Computed values

Q: What does r²SCAN give for SrKSiTe3 [#12]?
A: The bulk modulus B is 18 GPa.

Q: What does r2SCAN+U+rVV10 give for Ni4Li2O5 [#164]?
A: The bulk modulus B is 173 GPa.

Task: estimate the r2SCAN+rVV10 result for Bi7Se11 [#166].
Answer: bulk modulus B 35 GPa

Q: What does r2SCAN+rVV10 give for Cs2Ca6Ag2SnSb3 [P4mm]?
A: The bulk modulus B is 28 GPa.

Task: estimate the r2SCAN+U result for Mn2Ni5O8 [#71].
Answer: bulk modulus B 178 GPa

Task: estimate the r²SCAN result for Mg10Y2CaSr3Li2N12 [#156].
Answer: bulk modulus B 111 GPa

Q: What does r2SCAN+rVV10 give for In4Ni3Rb [#166]?
A: The bulk modulus B is 40 GPa.

Task: estimate the r2SCAN+U result for calcite-type VBO3 [R-3c].
Answer: bulk modulus B 204 GPa